{"formula": "gaseous SnI⁻", "case": "triplet, anion of: tin monoiodide", "xc": "ωB97X-D3(BJ)", "Sn-I distance [Å]": 2.827}
{"formula": "gaseous SnI3", "case": "name: tin triiodide", "xc": "ωB97X-D3(BJ)", "Sn-I distance (center to ligand) [Å]": 2.648, "smallest I-Sn-I angle [degrees]": 108, "largest I-Sn-I angle [degrees]": 109}
{"formula": "gaseous SnI3⁻", "case": "singlet, anion of: tin triiodide", "xc": "ωB97X-D3(BJ)", "Sn-I distance (center to ligand) [Å]": 2.782, "I-Sn-I angle [degrees]": 97}